Calculated properties

Bi1 Mn1 Se3 (P21/m), (010)-oriented surface, 3.6 Å thin film by r2SCAN => ionization potential (IP) 5.06 eV
titanium disulphide (C2/m), two-dimensional crystal, 1L nanosheet by r²SCAN-L => ionization potential (IP) 5.95 eV
ScAlO3 perovskite (Pnma), (100) surface, 7.8 Å film by mBEEF => ionization potential (IP) 6.86 eV
Cs2 S1 Te2 Zn2 (C2/m), (110)-oriented surface, 4.1 Å thin film by HSE06 => ionization potential (IP) 4.69 eV
La1 Te4 Tl5 (C2/m), (010)-oriented surface, 6.9 Å thin film by PBEsol => ionization potential (IP) 4.23 eV
SnFBr (P21/m), sheet, 3 layers by LDA (remark: doubtful: the cells may differ in a second way, such as a distortion that only some of them made, so their differences needn't come from the stated change) => ionization potential (IP) 5.75 eV
KNa2CrO4 (I-42m), (100) surface, 5.7 Å film by r2SCAN => ionization potential (IP) 3.71 eV
As1 P1 (P2/m), two-dimensional crystal, 2 monolayers by rMGGAC => ionization potential (IP) 5.50 eV
Ag2 Ge1 Hg1 S2 Te2 (Fmm2), (110)-oriented surface, 12.0 Å thin film by r2SCAN => ionization potential (IP) 5.68 eV
P1 S1 Y1 Zn1 (R-3m), two-dimensional crystal, 1L nanosheet by HSE06+D3 => ionization potential (IP) 6.73 eV
Pt3 S8 Sn1 (P2/m), two-dimensional crystal, 3 monolayers by HSE06+D3 => ionization potential (IP) 6.59 eV
Sb2 Te5, neutral Sb-on-Te antisite defect (4-fold site) in a sheet, 35-atom supercell by HSE06 => ionization potential (IP) 5.40 eV
Be1 Na1 P1 (P4/nmm), (100)-oriented surface, 7.5 Å thin film by vdW-DF3-opt1 => ionization potential (IP) 3.78 eV
Cu1 In1 Mg1 Te3 (Cm), (010)-oriented surface, 8.9 Å thin film by PBEsol => ionization potential (IP) 4.98 eV
TiMo2S6 (Cm), sheet, 1 layer by HISS => ionization potential (IP) 6.77 eV
Al1 In1 Se2 (Cc), (010)-oriented surface, 13.0 Å thin film by BEEF-vdW => ionization potential (IP) 5.15 eV
P1 S3 Tl1 (Immm), (110)-oriented surface, 15.4 Å thin film by r2SCAN => ionization potential (IP) 5.92 eV
Cd3 S5 Zn2 (C2), (100)-oriented surface, 13.4 Å thin film by HISS => ionization potential (IP) 7.07 eV
dimagnesium tricarbide (C2/m), (100)-oriented surface, 14.0 Å thin film by mBEEF => ionization potential (IP) 4.23 eV
In1 P1 Rb1 (C2/m), (010)-oriented surface, 10.4 Å thin film by r2SCAN => ionization potential (IP) 2.76 eV
KNaRu2O6 (C2/c), (001) surface, 3.4 Å film by PBEsol (remark: not the ground state; doubtful: the cells may be in different spin or electronic states, so their differences needn't come from the stated change) => ionization potential (IP) 4.08 eV
As2 Ba1 Hf1 (R-3m), (11-20)-oriented surface, 4.0 Å thin film by mBEEF => ionization potential (IP) 4.10 eV
C1 Ge3 Si4 (I-42m), (100)-oriented surface, 10.5 Å thin film by r2SCAN => ionization potential (IP) 4.99 eV
Pt2 Se10 Sn1 V2 (Cm), two-dimensional crystal, 2 monolayers by HSE06+D3(BJ) (remark: doubtful: this k-mesh is coarse for a metal) => ionization potential (IP) 5.84 eV
WSi3C4 (Cm), (010) surface, 6.2 Å film by r2SCAN => ionization potential (IP) 4.59 eV
Pb3 Se1 Te2 (P4/nmm), (110)-oriented surface, 9.6 Å thin film by r²SCAN+rVV10 => ionization potential (IP) 4.65 eV
As1 Ga2 In1 N2 (Imm2), (100)-oriented surface, 3.4 Å thin film by MS-B86bl => ionization potential (IP) 4.24 eV
H6 Ru1 Sr2 (Fm-3m), (110)-oriented surface, 10.6 Å thin film by rVV10 => ionization potential (IP) 3.96 eV
Cl1 I1 Zr1 (C2/m), two-dimensional crystal, 2 monolayers by HSE06+D3 => ionization potential (IP) 4.52 eV
Hf2 S8 Sn1 Zr1 (C2/m), two-dimensional crystal, 2 monolayers by BEEF-vdW => ionization potential (IP) 6.89 eV
Ge2Sb2SeTe4 (Cm), (010) surface, 11.8 Å film by PBEsol => ionization potential (IP) 4.56 eV
Ga2Al3As4Sb (Imm2), (010) surface, 8.2 Å film by PBEsol => ionization potential (IP) 4.87 eV